Q: What does LAK on r2SCAN geometries give for an O atom (neighbours Zn at 1.95 Å (which has 5 O), In at 2.10 Å (6 O), In at 2.10 Å (5 O); H at 2.25 Å; 2.25 Å from the defect) at an O vacancy holding one H (charge -1; as H on metal; the missing O was bonded to 3 In and 1 Zn; nearest metals Zn at 1.6 Å, In at 1.9 Å, In at 2.4 Å, In at 2.4 Å and Ga at 3.5 Å) in amorphous form of InGaZnO₄ (remark: such values missed their lab check; a learned potential made the glass; metals trap two of the electrons, and in HSE06 such forms are almost never as stable as charge +1)?
A: The ¹⁷O C_Q is 3.84 MHz and the η (EFG) is 0.43.